According to GGA-PBEsol, CsAuMgTe2 [Cmme] has an isotropic shear modulus μ (Hill approximation) of 7.53 GPa, a Hill Young's modulus EH of 19.79 GPa, a VRH Poisson's ratio of 0.313, a vL (polycrystal) of 2.170 km s⁻¹ and a transverse sound velocity vt of the polycrystalline aggregate of 1.131 km s⁻¹.
At the PET-OMat-S+D3(BJ) (machine-learned potential) level, K3RbAg2Bi2 [Pm] shows an isotropic shear modulus μ (Hill approximation) of 9.40 GPa, a Hill Young's modulus EH of 23.71 GPa, a VRH Poisson's ratio of 0.262, a vL (polycrystal) of 2.441 km s⁻¹, a transverse sound velocity vt of the polycrystalline aggregate of 1.387 km s⁻¹ and a Debye temperature derived from elastic moduli of 139.6 K.
According to PET-OMat-S (machine-learned potential), CoNi2In2 [P3m1] has an isotropic shear modulus μ (Hill approximation) of 26.78 GPa, a Hill Young's modulus EH of 74.08 GPa, a C11 of 154.1 GPa, a C12 of 108.4 GPa, a C13 of 70.79 GPa and a C33 of 150.0 GPa.
At the MACE-MPA-0 (machine-learned potential) level, LaGaOSe2 [Pbcm] shows an isotropic shear modulus μ (Hill approximation) of 30.99 GPa, a Hill Young's modulus EH of 80.60 GPa, a Γ-point frequency of the computational cell's topmost phonon branch of 621.8 cm-1, a VRH Poisson's ratio of 0.300, a vL (polycrystal) of 4.207 km s⁻¹ and a transverse sound velocity vt of the polycrystalline aggregate of 2.247 km s⁻¹.
At the PET-OMat-S (machine-learned potential) level, LiFeCl4 [I-4] (remark: doubtful: it relaxed to a cell whose proportions differ from the given one's by over 8%) shows an isotropic shear modulus μ (Hill approximation) of 3.13 GPa, a Hill Young's modulus EH of 7.35 GPa, a C11 of 7.28 GPa, a C12 of -0.39 GPa, a C13 of 3.51 GPa and a C33 of 8.69 GPa.
At the rVV10 level, Sn3PtS6Se2 [P3m1] shows an isotropic shear modulus μ (Hill approximation) of 20.73 GPa, a Hill Young's modulus EH of 52.76 GPa, a C11 of 120.0 GPa, a C12 of 36.04 GPa, a C13 of 17.96 GPa and a C33 of 34.27 GPa.
At the MACE-MPA-0 (machine-learned potential) level, Nb2AlSb3 [P-4m2] shows an isotropic shear modulus μ (Hill approximation) of 78.44 GPa, a Hill Young's modulus EH of 199.8 GPa, a C11 of 225.4 GPa, a C12 of 136.8 GPa, a C13 of 87.94 GPa and a C33 of 250.7 GPa.
At the EAM (force field) level, MoPd5 [P-62m] shows an isotropic shear modulus μ (Hill approximation) of 37.79 GPa, a Hill Young's modulus EH of 105.3 GPa, a C11 of 218.6 GPa, a C12 of 148.5 GPa, a C13 of 115.6 GPa and a C33 of 279.1 GPa.
According to GGA-PBEsol, MgCdMn4Te6 [P3m1] (remark: not the ground state) has an isotropic shear modulus μ (Hill approximation) of 11.04 GPa, a Hill Young's modulus EH of 30.24 GPa, a C11 of 56.51 GPa, a C12 of 31.73 GPa, a C13 of 28.24 GPa and a C33 of 58.43 GPa.
At the PET-OMAD-S (machine-learned potential) level, Cd4ZnS3Se2 [R3m] shows an isotropic shear modulus μ (Hill approximation) of 17.82 GPa, a Hill Young's modulus EH of 48.53 GPa, a C11 of 86.77 GPa, a C12 of 45.63 GPa, a C13 of 41.07 GPa and a C33 of 97.46 GPa.
According to PET-OMAD-S (machine-learned potential), CaLaN4 [C2] has an isotropic shear modulus μ (Hill approximation) of 17.58 GPa, a Hill Young's modulus EH of 48.60 GPa, a VRH Poisson's ratio of 0.382, a vL (polycrystal) of 4.434 km s⁻¹, a transverse sound velocity vt of the polycrystalline aggregate of 1.938 km s⁻¹ and a Debye temperature derived from elastic moduli of 271.0 K.
According to GGA-PBEsol, chalcopyrite silver thioaluminate has an isotropic shear modulus μ (Hill approximation) of 21.16 GPa, a Hill Young's modulus EH of 57.99 GPa, a C11 of 95.50 GPa, a C12 of 66.19 GPa, a C13 of 65.10 GPa and a C33 of 88.60 GPa.
At the PET-OMat-S (machine-learned potential) level, Ge3C [R-3m] shows an isotropic shear modulus μ (Hill approximation) of 48.29 GPa, a Hill Young's modulus EH of 121.0 GPa, a C11 of 134.2 GPa, a C12 of 46.02 GPa, a C13 of 47.58 GPa and a C33 of 195.3 GPa.
At the PET-MAD-S 1.6+D3(BJ) (machine-learned potential) level, BaSiCl6 [Fm-3m] shows an isotropic shear modulus μ (Hill approximation) of 8.89 GPa, a Hill Young's modulus EH of 24.01 GPa, a C11 of 68.01 GPa, a C12 of 5.93 GPa, a C44 of 2.46 GPa and a Γ-point frequency of the computational cell's topmost phonon branch of 389.6 cm-1.
According to PET-OMat-S (machine-learned potential), ScPtPd2 [P4/mmm] has an isotropic shear modulus μ (Hill approximation) of 61.64 GPa, a Hill Young's modulus EH of 163.6 GPa, a C11 of 206.8 GPa, a C12 of 142.4 GPa, a C13 of 129.5 GPa and a C33 of 203.8 GPa.
According to Stillinger-Weber (force field), Hg3SSe2 [Cmc21] has an isotropic shear modulus μ (Hill approximation) of 20.47 GPa, a Hill Young's modulus EH of 54.82 GPa, a VRH Poisson's ratio of 0.339, a vL (polycrystal) of 3.222 km s⁻¹, a transverse sound velocity vt of the polycrystalline aggregate of 1.591 km s⁻¹ and a Debye temperature derived from elastic moduli of 177.1 K.
At the GGA-PBEsol level, GeGa2O4 [Ama2] shows an isotropic shear modulus μ (Hill approximation) of 22.61 GPa, a Hill Young's modulus EH of 58.42 GPa, a VRH Poisson's ratio of 0.292, a vL (polycrystal) of 4.134 km s⁻¹ and a transverse sound velocity vt of the polycrystalline aggregate of 2.242 km s⁻¹.
At the EAM (force field) level, Mg4Co [I4/m] shows an isotropic shear modulus μ (Hill approximation) of 13.19 GPa, a Hill Young's modulus EH of 36.32 GPa, a C11 of 76.17 GPa, a C12 of 25.67 GPa, a C13 of 42.76 GPa and a C33 of 68.31 GPa.
At the PET-OMAD-S (machine-learned potential) level, Al3AsSb2 [P3m1] shows an isotropic shear modulus μ (Hill approximation) of 29.60 GPa, a Hill Young's modulus EH of 75.14 GPa, a C11 of 98.40 GPa, a C12 of 33.60 GPa, a C13 of 29.08 GPa and a C33 of 107.9 GPa.
At the PET-OMat-S+D3(BJ) (machine-learned potential) level, Au3NbSe2STe [Cm] shows an isotropic shear modulus μ (Hill approximation) of 15.63 GPa, a Hill Young's modulus EH of 40.13 GPa, a Γ-point frequency of the computational cell's topmost phonon branch of 353.6 cm-1, a ΔH_mix relative to Au3NbSe3Te (R3m) and Au3NbS3Te (R3m) of -0.888 meV atom⁻¹, a VRH Poisson's ratio of 0.284 and a vL (polycrystal) of 2.589 km s⁻¹.
According to PET-MAD-S 1.6 (machine-learned potential), SrNa6F8 [R-3] has an isotropic shear modulus μ (Hill approximation) of 14.57 GPa, a Hill Young's modulus EH of 39.71 GPa, a C11 of 83.82 GPa, a C12 of 44.03 GPa, a C13 of 29.77 GPa and a C33 of 66.06 GPa.
At the GGA-PBEsol level, MgGa2Se4 (magnesium gallium selenide) [P-42m] shows an isotropic shear modulus μ (Hill approximation) of 19.42 GPa, a Hill Young's modulus EH of 50.22 GPa, a C11 of 62.36 GPa, a C12 of 45.29 GPa and a C13 of 26.95 GPa.
According to MACE-MPA-0 (machine-learned potential), MgTi4AlC2 [P-6m2] has an isotropic shear modulus μ (Hill approximation) of 63.22 GPa, a Hill Young's modulus EH of 161.9 GPa, a C11 of 233.8 GPa, a C12 of 100.6 GPa, a C13 of 62.50 GPa and a C33 of 199.6 GPa.
At the MACE-MPA-0+D3(BJ) (machine-learned potential) level, ScGaWO6 [P-31c] shows an isotropic shear modulus μ (Hill approximation) of 82.18 GPa, a Hill Young's modulus EH of 214.2 GPa, a C11 of 326.8 GPa, a C12 of 148.4 GPa, a C13 of 113.7 GPa and a C33 of 248.9 GPa.